Simulation summary

transition-state theory on HSE06-D3(BJ)//r2SCAN+rVV10 with a ωB97M-V cluster correction predicts that the etch step (*Si)2(*SiF)SiF + NH3(g) → (*Si)2(*SiF)Si(NH2) + HF(g) (NH3 replacing F) on Si(100)-(2×1), with one F on each dimer atom (1.18 nm² cell) (remark: r2SCAN+rVV10 missed its lab check on barriers; the products lie above the transition state) has a log10(r/s⁻¹) for barrier crossing per vacant site from the gas at 1 Torr and 25 °C of -0.2, a log10(r/s⁻¹) for barrier crossing per vacant site from the gas at 1 Torr and 250 °C of 0.9, a log10(r/s⁻¹) for barrier crossing per vacant site from the gas at 1 Torr and 600 °C of 1.5, a base-10 logarithm of the first-order rate constant in s⁻¹ for reaction of the adsorbed reactant at 25 °C of 1.4, a base-10 logarithm of the first-order rate constant in s⁻¹ for reaction of the adsorbed reactant at 250 °C of 5.9 and a base-10 logarithm of the first-order rate constant in s⁻¹ for reaction of the adsorbed reactant at 600 °C of 8.2.

transition-state theory on RPBE//r2SCAN+rVV10 gives the etch step (*O)SiF3 + ClF3(g) → *OClF2 + SiF4(g) (ClF3 breaking the last Si-O back bond; once the site has reacted with 1 HF) on amorphous SiO2 with 4.1 F per nm² (at the Si that starts bonded to F at 1.56, F at 1.57, F at 1.57 and O at 1.61 Å, whose 1.61 Å bond breaks, 1.45 nm² cell) (remark: r2SCAN+rVV10 missed its lab check on barriers; a lower path may exist; one patch of a glass that a learned potential made; one site of one small amorphous model; the surface is metastable, as it has a lower form) a log10(r/s⁻¹) for barrier crossing per vacant site from the gas at 1 Torr and 25 °C of -17.6, a log10(r/s⁻¹) for barrier crossing per vacant site from the gas at 1 Torr and 250 °C of -10.1 and a log10(r/s⁻¹) for barrier crossing per vacant site from the gas at 1 Torr and 600 °C of -5.9.